crystal  space group  case  functional  remark  result  observed
hexagonal RbAlPH  P6_3mc  biaxially strained by -3% in the (0001) plane  r2SCAN meta-GGA  -  lowest optical phonon frequency at Γ (imaginary shown as negative) 63.78 cm-1  -
tetragonal ordered PbS0.8Se0.2  I4/mmm  -  r2SCAN meta-GGA  -  harmonic mean of the directional hole effective masses 0.151 m0  -
rhombohedral Ga2NP  R3m  biaxially strained by +1.5% in the (0001) plane  GGA-PBEsol  without LO-TO splitting  highest optical phonon frequency at Γ 614 cm-1  -
rutile GeO2  P42/mnm  -2.25% biaxial strain in the (110) plane  optB88-vdW  -  computed band gap 1.12 eV  unstrained GeO2 (rutile, P42/mnm): band gap 4.68 eV